At the MS-B86bl level, the neutral Vac_O defect (6-fold site) in cubic AlMg₆O₈ (Fm-3m) (60-atom cell, chemical potentials of the pure elements) (remark: doubtful: it includes the strain energy of another functional's geometry) shows an E_f of 1.73 eV.
According to DFT (PBEsol), a neutral H vacancy in H2Pb3O3I2 (P-1) (40-atom cell, from the pure elements) has an E_f of 2.07 eV.
At the DFT (r2SCAN) level, a neutral Ga-on-Al antisite (site 4 of 4) in InGa2Al5N8 (Pmm2) (32-atom cell, from the pure elements) shows an E_f of 2.52 eV.
At the PET-OMat-S (machine-learned potential) level, the neutral Vac_Si defect (site 4 of 8) in monoclinic Hf₂NbSi₈Ti (Pm) (24-atom cell, chemical potentials of the pure elements) shows an E_f of 1.32 eV.
According to DFT (PBEsol), the neutral Vac_N defect (site 1 of 3) in monoclinic Al₂In₂N₃P (Pm) (32-atom cell, chemical potentials of the pure elements) has an E_f of 0.97 eV.
At the optB86b-vdW level, the neutral Vac_B defect (next to 2 N) in monoclinic AsB₃NP (Cm) (24-atom cell, chemical potentials of the pure elements) (remark: doubtful: it includes the strain energy of another functional's geometry) shows an E_f of 1.66 eV.
According to hybrid DFT (HSE06), the neutral Caᵢ defect in orthorhombic AgCa₆Ga₅ (Cmmm) (36-atom cell, chemical potentials of the pure elements) (remark: doubtful: it includes the strain energy of another functional's geometry) has an E_f of 2.35 eV.
At the hybrid DFT (HSE06) level, the neutral Nb_Ag defect in orthorhombic AgCo₃Nb₂ (Ama2) (36-atom cell, chemical potentials of the pure elements) (remark: doubtful: it includes the strain energy of another functional's geometry) shows an E_f of -12.50 eV.
According to SevenNet-l3i5 (machine-learned potential), a neutral Ni-on-Cu antisite in Ni7Cu2 (P-31m) (27-atom cell, Ni-rich) has an E_f of 0.10 eV.
At the r2SCAN+rVV10 level, the neutral Vac_Mo defect in trigonal Ge₂Mo₃SiTi₃ (P31m) (27-atom cell, chemical potentials of the pure elements) (remark: doubtful: it includes the strain energy of another functional's geometry) shows an E_f of 1.58 eV.
According to DFT (PBEsol), the neutral Vac_Cd defect (site 4 of 6) in trigonal Cd₃STe₂ (P3m1) (48-atom cell, chemical potentials of the pure elements) (remark: doubtful) has an E_f of 1.91 eV.
At the PET-OMat-S+D3(BJ) (machine-learned potential) level, the neutral Vac_S defect (site 8 of 8) in trigonal Hf₂S₈SnTi (P3m1) (36-atom cell, chemical potentials of the pure elements) shows an E_f of 3.73 eV.
At the r2SCAN+D3(BJ)-ATM+SOC level, the neutral Vac_Hf defect (next to 2 S and 4 Se) in triclinic ordered HfS₀.₂₅SeTe₀.₇₅ (P1) (24-atom cell, chemical potentials of the pure elements) (remark: doubtful: it includes the strain energy of another functional's geometry) shows an E_f of 7.00 eV.
At the MACE-MPA-0 (machine-learned potential) level, the neutral Srᵢ defect in trigonal Au₂Ba₅Sr₂ (P-3m1) (36-atom cell, chemical potentials of the pure elements) (remark: doubtful: the cell, or its vacuum, may be too small for this result) shows an E_f of 1.10 eV.
At the r2SCAN+SOC level, the neutral Vac_Mg defect in tetragonal CMgScY₂ (P4/mmm) (40-atom cell, chemical potentials of the pure elements) (remark: doubtful: it includes the strain energy of another functional's geometry) shows an E_f of 1.49 eV.
At the DFT (r2SCAN) level, the neutral Pbᵢ defect in trigonal BaO₆OsPb (P312) (27-atom cell, chemical potentials of the pure elements) shows an E_f of -0.95 eV.
According to hybrid DFT (HSE06), the neutral Vac_Ru defect in tetragonal ordered RuGe₀.₅Sn₀.₅ (P4/mmm) (32-atom cell, chemical potentials of the pure elements) (remark: doubtful: it includes the strain energy of another functional's geometry) has an E_f of 1.40 eV.
At the r2SCAN-L level, a neutral P vacancy in RhAgP2O8 (C2/m) (36-atom cell, from the pure elements) (remark: doubtful: it includes the strain energy of another functional's geometry) shows an E_f of 8.70 eV.
At the rev-vdW-DF2 level, the neutral Moᵢ defect in trigonal Mo₃NbS₂Se₆ (P3m1) (36-atom cell, chemical potentials of the pure elements) shows an E_f of 1.41 eV.
According to DFT (r2SCAN), a neutral N vacancy (site 1 of 3) in GaAl5N3As3 (P1) (24-atom cell, from the pure elements) has an E_f of 2.88 eV.
According to DFT (PBEsol), the neutral Vac_S defect (site 5 of 6) in monoclinic S₆SeZn₇ (Cm) (28-atom cell, chemical potentials of the pure elements) has an E_f of 3.75 eV.
At the hybrid DFT (HSE06) level, a neutral H interstitial in CaRh6As4 (P-6m2) (33-atom cell, from the pure elements) (remark: doubtful: it includes the strain energy of another functional's geometry) shows an E_f of 0.60 eV.
At the DFT (PBEsol) level, the neutral Oᵢ defect in tetragonal CaSbSn₂ (P4/mmm) (32-atom cell, chemical potentials of the pure elements) shows an E_f of -2.08 eV.
According to SevenNet-l3i5 (machine-learned potential), the neutral Cᵢ defect in monoclinic C₆HfTa₅ (C2/m) (36-atom cell, chemical potentials of the pure elements) has an E_f of 4.76 eV.
At the DFT (PBEsol) level, the neutral Vac_Pd defect (12-fold site) in trigonal PPd₆Sb₂ (P31m) (27-atom cell, chemical potentials of the pure elements) shows an E_f of 0.77 eV.
According to PET-OMat-S (machine-learned potential), the neutral Vac_N defect (next to 3 Mg and 3 Ta) in rhombohedral Mg₅N₈Ta₃ (R-3m) (32-atom cell, chemical potentials of the pure elements) has an E_f of 3.82 eV.
At the DFT (r2SCAN) level, the neutral Vac_Pb defect (next to 1 S, 2 Se and 2 Te) in monoclinic Pb₆S₄SeTe (Cm) (36-atom cell, chemical potentials of the pure elements) (remark: doubtful: it includes the strain energy of another functional's geometry) shows an E_f of 2.05 eV.
At the r2SCAN+SOC level, the neutral W_Mo defect (next to 1 Mo and 7 W) in monoclinic Mo₃TaW₈ (C2/m) (36-atom cell, chemical potentials of the pure elements) (remark: doubtful: it includes the strain energy of another functional's geometry) shows an E_f of -0.05 eV.
According to MACE-MPA-0 (machine-learned potential), a neutral C interstitial in LiScC2O6 (R-3) (30-atom cell, from the pure elements) has an E_f of 3.73 eV.
According to DFT (PBEsol), the neutral Vac_Mg defect in tetragonal Cu₅MgSc₄ (P4/mmm) (40-atom cell, chemical potentials of the pure elements) (remark: doubtful) has an E_f of 1.94 eV.
At the r2SCAN+D4 level, the neutral Vac_Ga defect (site 1 of 2) in triclinic Ga₂HgS₂Se₂ (P1) (35-atom cell, chemical potentials of the pure elements) (remark: doubtful: it includes the strain energy of another functional's geometry) shows an E_f of 4.72 eV.
According to DFT (LDA), the neutral Vac_Sc defect (site 1 of 3) in monoclinic ordered YSc₁.₅In₀.₅N₃ (Pm) (24-atom cell, chemical potentials of the pure elements) (remark: doubtful: it includes the strain energy of another functional's geometry) has an E_f of 9.37 eV.